an unsupported (100) nanosheet comprising 6 cationic layers of orthorhombic Pca21-HfO2 (polar c direction, nothing adsorbed, each 51 Å² 1×2 cell with 1 O vacancy and 2 La in place of Hf, La in the top cation plane) was studied in one-shot HSE06 on r2SCAN+rVV10 orbitals and geometries (remark: the same calculation in r2SCAN+rVV10 missed its lab check; the doped film is only metastable; the doped film is only metastable with the dopants in the middle), where its segregation energy from the film's middle (negative if favorable) equals -1.381 eV per La.
an unsupported (100) nanosheet comprising 6 cationic layers of orthorhombic Pca21-Hf0.5Zr0.5O2 (polar axis c, Hf and Zr in alternate planes, 1×2 cell, bare, doped with 1 La for Hf and 1 interstitial H per 51 Å² cell, dopants in the outermost cation layer at the face with the lower vacuum level before doping) was studied in PBEsol on r2SCAN+rVV10 geometries (remark: the same calculation in r2SCAN+rVV10 missed its lab check; the doped film is only metastable), where its segregation energy from the film's middle (negative if favorable) equals -2.341 eV per La.
Within one-shot HSE06 on r2SCAN+rVV10 orbitals and geometries, a free-standing (101) film of 6 cation layers cut from tetragonal (P42/nmc) ZrO2 (indexed on a 3.6 × 3.6 × 5.2 Å cell, bare, doped with 1 La for Zr and 1 interstitial H per 45 Å² cell, dopants in the second cation layer) (remark: the same calculation in r2SCAN+rVV10 missed its lab check) is found to have a segregation energy from the film's middle (negative if favorable) of -0.402 eV per La.